Simulation summary

Al(hfac)(CH3) adsorbed on Al/Cu-terminated θ-CuAl2(101) (hfac: hexafluoroacetylacetonate) was studied in r2SCAN+rVV10//rev-vdW-DF2 (remark: the same calculation in rev-vdW-DF2 missed its lab check), where its formation energy relative to Al(s), CH4(g), H2O(g), HF(g) and H2(g) equals 7.33 eV. cubic BN (F-43m) with Zn at 3.12% of the B positions and a dopant density of 2.7 × 10²¹ /cm³ (neutral dopants in a periodic supercell, undoped r2SCAN lattice parameters, without SOC) was studied in r2SCAN (remark: not checked against measurements; its carriers are neither clearly free nor bound; the valence band edge is ill-defined), where its theoretical mean energy of the in-gap dopant band (majority spin, VBM = 0) equals 0.11 eV, its theoretical low-energy edge of the spin-majority impurity band (IB) in the forbidden gap, measured from the VB top equals -0.04 eV, its theoretical top of the spin-up (majority) in-gap impurity band, referenced to the valence band top equals 0.31 eV, its electron filling of the in-gap majority-spin dopant band equals 97 %, its degree of localisation on Zn of the majority-spin impurity band in the gap equals 15 % and its total projected weight on Zn's neighbors of the in-gap impurity states in the majority spin channel equals 33 %. Within rev-vdW-DF2, the band of the antisymmetric Hf-O stretch of O bonded to Hf and Zr (mixed with the Zr-O stretch of O bonded to Hf and Zr; antisymmetric Zr-O stretch of O bonded to Hf and three Zr; 2 modes per cell) at the reacting site after the step O-H* + O-HfCl3* → (O)2HfCl2* + HCl (earlier: HfCl4 binds at O-H and loses Cl as HCl) on hydroxylated monoclinic ZrO2(-111), with 4.5 bridging OH per nm² (1.3 nm² cell) (remark: such values missed their lab check in r2SCAN+rVV10; the product may have lower forms; less sure, as it couples to atoms that were held) is found to have an intensity-weighted average harmonic wavenumber of 540 cm^-1. Within PBEsol on HSE06 geometries, an O vacancy (charge 0; 2.5 Å into the amorphous SiO2 from the Si/SiO2 interface at the channel's lower face; nearest its centre are O at 2.0 Å, O at 2.4 Å and Si at 2.6 Å) in a stack of HfO2 on Si(001) with an interfacial SiO2 layer (remark: atoms' shifts narrowly missed their lab check; one small model of the interface; atoms move off their sites) is found to have a defect-induced O 1s BE shift in the initial-state approximation (one atom, 3.4 Å from the defect center) of -0.05 eV, a defect-induced initial-state Si 2p binding-energy shift for one atom 3.4 Å from the defect center (lower-valued of 2 site types at that distance) of -0.20 eV, a defect-induced initial-state Si 2p binding-energy shift for one atom 3.4 Å from the defect center (higher-valued of 2 site types at that distance) of 0.02 eV and a defect-induced O 1s BE shift in the initial-state approximation (one atom, 3.8 Å from the defect center) of 0.03 eV. Within r2SCAN on r2SCAN+rVV10 geometries, a Cl atom (bonded to Nb; Cl-Nb 2.32 Å; one of 2 alike) of intact adsorbed NbCl5 on HfO2(-111) (monoclinic, hydroxylated, 2.3 terminal OH nm⁻² + 2.3 bridging OH nm⁻²) (surface concentration Γ = 0.76 nm⁻²) (remark: a bond of the surface opens) is found to have a Cl Bader charge (ground state) of -0.50 e, a Cl Bader charge (core-hole state, incl. hole charge) of 0.09 e, a core-hole-induced increase in the adsorbate's Bader electron count (overestimates CT) of 0.19 and an initial-state Cl 2p3/2 CLS range over like atoms (max − min) of 0.19 eV. Within r2SCAN+rVV10//rev-vdW-DF2, the reaction SiF(CH3)2* → Si(CH3)2* + F* on Pt(111) (remark: the same calculation in rev-vdW-DF2 missed its lab check) is found to have an activation barrier relative to the adsorbed reactant of 1.53 eV. Within r2SCAN, the (Zr(Al)–Vac(N)) defect complex in w-AlN (q = -2) (remark: the vacancy's electrons may be shared out unevenly) is found to have an avg. Bader charge (3 Al sites, 3.3 Å from defect center) of 2.39 e, an avg. Bader charge (4 N sites, 3.3 Å from defect center) of -2.42 e, an avg. Bader charge (2 N sites, 3.6 Å from defect center) of -2.42 e and an avg. Bader charge (2 N sites, 3.8 Å from defect center) of -2.40 e. The (Ge(Al)–Vac(O)) defect complex in sapphire (Al2O3) (N↑ − N↓ equivalent to 0 μB at q = +3 and 1 μB at q = +2, higher-lying local minimum at q = +2) was studied in HISS (remark: one charge is never the lowest (negative U); the pair isn't bound at some charges; such values missed their lab check), where its vertical emission energy for radiative electron capture at charge state +3 equals 4.19 eV, its E_abs for electron photoemission to the conduction band from q = +2 (vertical) equals 7.63 eV, its vertical emission energy for radiative capture of a hole by the defect in charge state +2 equals 1.81 eV and its vertical excitation energy from the VBM to the defect level, initial charge state +3 equals 5.25 eV. Co(tmeda)Cl adsorbed on Co(0001) (tmeda: tetramethylethylenediamine) was studied in rev-vdW-DF2 (remark: a pose with a barely broken bond is lower; some starts fell apart, so it may be short-lived), where its net atoms-in-molecules (AIM) charge of the adsorbate equals -0.06 e, its ΔWF on adsorption, 1.33 nm² per adsorbate equals -1.49 eV and its highest harmonic vibrational frequency of the adsorbate equals 3051 cm^-1. Within r2SCAN, an O atom (bonded to 4 Zn at 1.95 to 2.09 Å) in a-InZnO (In:Zn = 1:3) (quenched sample no. 7, free of defects) (remark: such values missed their lab check; a learned potential made the glass) is found to have a C_Q (e²qQ/h) of ¹⁷O of 1.91 MHz and a η (EFG) of 0.62. Within PBE0-D3(BJ) on r2SCAN+rVV10 geometries, the reaction Si-O + CH3OH → Si-OCH3 + H-O of one molecule with one Si-O bond in borophosphosilicate glass with a 3:2:14 molar ratio of boron to phosphorus to silicon (model composition Si28B6P4O75) (scissile bond 1.63 Å, one site picked for a low-lying TS, Si reaction center bound to 4 O, departing O bound to 1 P and 1 Si at 151° from the scissile bond) (remark: the glass is a bond-switching model) is found to have a theoretical electronic gap of the cell at k = 0 before the gas molecule enters of 7.81 eV, a theoretical Eg(Γ) of the cell in the reactant complex of 6.48 eV, a theoretical transition-state band gap at Γ of 7.16 eV and a theoretical supercell band gap at Γ in the product state of 7.68 eV. gaseous Zn(dmae)2 (name: bis(2-dimethylaminoethoxo)zinc) was studied in binary-encounter-Bethe (BEB) theory on G0W0 levels//ωB97X-D3(BJ) (remark: not checked against measurements), where its total electron-impact ionization cross section at 10 eV equals 0.564 Å², its total electron-impact ionization cross section at 12 eV equals 1.79 Å², its total electron-impact ionization cross section at 15 eV equals 4.51 Å², its total electron-impact ionization cross section at 20 eV equals 10.9 Å², its total electron-impact ionization cross section at 30 eV equals 20.9 Å² and its total electron-impact ionization cross section at 50 eV equals 30.3 Å². Ag(Y) in YAl3N4 in Cm (alloy with an ordered atomic arrangement) was studied in G0W0 from r2SCAN + r2SCAN relaxation energies (remark: less sure for a partly filled d or f shell; the host's gap may be too narrow; not converged with the cell's size; not checked against measurements), where its E(−1/−2) - E_VBM equals 2.27 eV. Within r2SCAN, F interstitial migration in V2N in P-31m (F adjacent to 6 V and 2 N at the highest saddle for diffusion parallel to the (001) plane) is found to have a vibrational quantum of F for the lower of two modes orthogonal to the reaction coordinate (rigid host) of 39 meV and an upper local-mode energy ħω_⊥ of fluorine transverse to the path (frozen host) of 61 meV. Re(C) in 4H-SiC (4H phase, Re displaced from the quasi-cubic C site on relaxation, +3 charge state, without phonon-electron scattering, isotropic average) was studied in r2SCAN + T-matrix and Boltzmann transport (remark: this method missed its lab check on dopants that give free carriers; the defect's scattering is probably a little low), where its phonon thermal conductivity at 300 K and a defect density of 1 × 10¹⁷ cm⁻³ equals 422 W m-1 K-1, its kL (300 K, defect conc. 1e18 cm⁻³) equals 378 W m-1 K-1, its κph (T = 300 K, n_def = 1 × 10¹⁹ cm⁻³) equals 251 W m-1 K-1 and its phononic thermal conductivity at 300 K with 1 × 10²⁰ defects per cubic centimeter equals 98.0 W m-1 K-1. Within r2SCAN+rVV10//rev-vdW-DF2, IrCl3 on the Si-terminated IrSi(011) surface (axes b < a < c) with a precoverage of 7.6 Si per nm² (periodic surface cell of 1.57 square nanometres) (remark: the same calculation in rev-vdW-DF2 missed its lab check on clean surfaces; an adsorbed state may be short-lived; it may split as it lands) is found to have an adsorption energy, with more negative values meaning stronger binding of -6.76 eV. Sn(i) in HfC in Fm-3m was studied in PBEsol on r2SCAN geometries (remark: not checked against measurements; it pushes an atom of C off its site), where its solution energy of Sn relative to bulk Sn equals 9.61 eV. Pt_2 cluster on the clean InP(110) surface (best structure found, including reacted configurations) was studied in r2SCAN+rVV10 (remark: may include a change of the surface itself; an atom lies within the surface; it reacts with the surface, and a lower structure may well be missing), where its closest Pt···Pt contact within the cluster equals 2.68 Å, its min. distance to a surface phosphorus atom equals 2.26 Å, its net Bader charge of the cluster equals -0.98 e, its sum of the Hirshfeld spin moments of the cluster atoms equals 0.0 Bohr magnetons and its E_adh, frozen free-cluster reference (positive = bound) equals 8.77 eV. Au(i) in zincblende GaP in F-43m (growth conditions chosen to minimise the dopant's formation energy, Au chemical potential 0 eV referenced to the element) was studied in r2SCAN with HSE06 band edges (remark: a lower state may be missing; not checked against measurements), where its defect formation energy of the +1 charge state for EF at the valence band edge equals 2.04 eV, its defect formation energy of the 0 charge state for EF at the valence band edge equals 3.51 eV, its defect formation energy of the -1 charge state for EF at the valence band edge equals 5.01 eV and its defect formation enthalpy with the Fermi energy at midgap equals 3.17 eV. HF2⁻-mediated In–O bond scission in the In2O3 model cluster InF2(H2O)-OIn(OH)2(H2O) in water (with 3 extra explicit water molecules and 1 M etchant, route where the new group first attaches to the metal) was studied in ωB97M-V/SMD//B3LYP-D4 (remark: this method missed its lab check; includes the metal's uptake of water; the metal may hold too few waters; forms with a further bridge, which can be much lower, were left out), where its electronic reaction energy from the separated reactants to the third intermediate, bond whole, new non-water group on the metal equals -149.5 kJ mol⁻¹ and its electronic energy of TS4 (In–O bond cleavage) relative to the separated reactants equals -134.8 kJ mol⁻¹. A C atom (bonded to 4 Si at 1.88 to 1.92 Å; 4.8 Å from the defect's centre; 1.0 Å into the 4H-SiC from the interface) at interstitial H (charge +1; 1.3 Å into the amorphous SiO2 from the interface) in a stack of SiO2 on 4H-SiC(1-100) was studied in HSE06 ΔSCF (remark: atoms' shifts narrowly missed their lab check; one small model of the interface), where its C 1s binding energy minus its average over interior sites of the 4H-SiC without the defect equals 0.62 eV. interstitial copper near the Si(001)/SiO2 interface (model 2) (2.7 Å into the Si from interface 1, bonded to 1 O + 6 Si at charge +1, bonded to 1 O + 1 Si at charge -1) was studied in HSE06 (remark: one site in one model; a metastable level; includes a wider rearrangement of the stack; its depth differs with its charge), where its (0/-1) charge transition level above the Si VBM equals 0.80 eV, its (0/-1) charge transition level below the CBM of Si equals 0.32 eV, its 0/-1 CTL referenced to the VBM of amorphous SiO2 equals 4.56 eV and its separation between the amorphous SiO2 conduction-band edge and the 0/-1 trap level, EC − Et equals 2.91 eV. An O atom (bonded to 2 In, 1 Ga and 1 Zn; 3.77 Å from the defect) at interstitial H (charge -1; as H on metal; nearest metals Ga at 1.7 Å, In at 2.2 Å, Ga at 2.8 Å, Zn at 2.9 Å and In at 3.0 Å) in amorphous indium gallium zinc oxide with an atomic ratio of In:Ga:Zn = 2:3:1 was studied in r2SCAN (remark: not checked against measurements; a learned potential made the glass; usually not the lowest form at this charge; includes a lasting rearrangement of the glass; without the cell's charged background, about 0.2 eV higher per unit of positive charge; with the core hole its sign may differ), where its O 1s binding energy shift in the initial-state approximation, relative to the O mean in the pristine film equals -0.30 eV and its change in the atom's initial-state O 1s binding energy on introducing the defect equals 0.09 eV. An O atom (neighbours Zn at 1.86 Å (which has 3 O), Ga at 1.87 Å (4 O), Zn at 1.92 Å (4 O)) in amorphous Ga-Zn oxide (Ga:Zn = 1:1) (defect-free, quenched sample 5, 1 eV broadening, energy scale calibrated to ZnO's measured peak) was studied in r2SCAN with half a core hole (remark: not checked against measurements; a learned potential made the glass), where its maximum cross-section σ_max of the 1st of 4 O K-edge absorption peaks equals 0.91 Mb, its absolute height of the 2nd of 4 peaks in the oxygen K-edge absorption spectrum equals 0.84 Mb, its O K-edge NEXAFS cross section at the 3rd of 4 maxima equals 0.69 Mb and its O K-edge NEXAFS peak height (absolute cross section, 4th of 4 peaks) equals 0.60 Mb. SiIN(CH3)2(ads) → SiN(CH3)2(ads) + I(ads) on Si-terminated Mo5Si3(110) was studied in r2SCAN+rVV10//rev-vdW-DF2 (remark: the same calculation in rev-vdW-DF2 missed its lab check), where its activation barrier relative to the adsorbed reactant equals 0.20 eV. Within rev-vdW-DF2, atomic F on the Si-terminated C49-TiSi2(021) surface (axes a < c < b, the most weakly bound atom of an adsorbed layer of 9.8 F atoms/nm² (8 per cell), with the others left on the surface, most stable site) (remark: the real surface would probably be partly covered by its own adatoms) is found to have a largest F-induced displacement of a host atom (all F atoms in the cell combined) of 1.18 Å and a substrate distortion energy E_dist per cell from all fluorine atoms combined of 3.53 eV. Within r2SCAN with half a core hole, an O atom (neighbours In at 2.07 Å (which has 5 O), In at 2.08 Å (5 O), In at 2.11 Å (6 O)) in a-InGaO (In:Ga = 2:1) (pristine, quenched model 6, 1 eV broadening, energies calibrated against the measured ZnO peak) (remark: not checked against measurements; a learned potential made the glass) is found to have a maximum cross-section σ_max of the 1st of 4 O K-edge absorption peaks of 1.36 Mb, an absolute height of the 2nd of 4 peaks in the oxygen K-edge absorption spectrum of 0.78 Mb, an O K-edge NEXAFS cross section at the 3rd of 4 maxima of 0.51 Mb and an O K-edge NEXAFS peak height (absolute cross section, 4th of 4 peaks) of 0.52 Mb. Within HSE06, an added F atom (bonded to 3 Al at 1.92 to 2.08 Å; 1.3 Å into the amorphous Al2O3 from the interface) at W on Ga's site with added F (charge +2; at the interface) in a stack of a-Al2O3-coated a-InGaZnO4 (remark: one small model of the interface; includes a wider rearrangement of the stack; atoms move off their sites) is found to have a ground-state F partial charge from intrinsic atomic orbitals of -0.49 e. Within rev-vdW-DF2, a 6-layer stack of WSe2 in AbA CaC AbA BcB CaC AbA stacking (sites lettered from the bottom, anions in capitals) (remark: not checked against measurements) is found to have a V_2 − V_1 (mean electrostatic potential at each layer's atoms, layers numbered from the bottom) of 61.0 mV, a V_3 − V_2 (mean electrostatic potential at each layer's atoms, layers numbered from the bottom) of -52.2 mV, a V_4 − V_3 (mean electrostatic potential at each layer's atoms, layers numbered from the bottom) of -53.4 mV, a V_5 − V_4 (mean electrostatic potential at each layer's atoms, layers numbered from the bottom) of -53.6 mV and a V_6 − V_5 (mean electrostatic potential at each layer's atoms, layers numbered from the bottom) of -62.2 mV. Within optB88-vdW on rev-vdW-DF2 geometries, an ordered monolayer of the phosphonic acid C6H7O3P (R-PO(OH)2 → RPO3* + H2, R = phenyl) on bare Ta(110) surface (3.72 molecules/nm², 2 per cell) (remark: not checked against measurements; noisy by about 0.05 eV) is found to have a work function of the surface without the monolayer of 4.99 eV. A Zn atom (bonded to 5 O; to 4 O without the defect; 2.40 Å from the defect) at interstitial H (charge +1; as a hydroxyl; nearest metals Ga at 2.3 Å, Zn at 2.4 Å, Ga at 2.5 Å, Ga at 2.5 Å and Zn at 2.6 Å) in a-GaZnO (Ga:Zn = 2:1) was studied in r2SCAN (remark: such values missed their lab check; a learned potential made the glass), where its ⁶⁷Zn quadrupole coupling constant (C_Q) equals -29.0 MHz and its η (EFG) equals 0.79. Rh(Ga) in InGaZnO4 in P2/m (Ga and Zn ordered in rows, charge -1, spin 1/2, about Cs symmetry, nucleus: Rh with 5 O at 2.07 to 2.25 Å, part of the defect and with the most spin) was studied in HSE06 (remark: transition-metal guests' couplings missed their lab check; the orbital term is left out, and may be large), where its smallest-magnitude principal value of the ¹⁰³Rh hyperfine tensor equals 10.2 MHz, its second-largest-magnitude principal value of the ¹⁰³Rh hyperfine tensor equals -37.1 MHz, its principal component of the ¹⁰³Rh A tensor largest in absolute value equals 47.7 MHz and its core-polarisation contribution to A_iso(Rh-103) equals 13.7 MHz.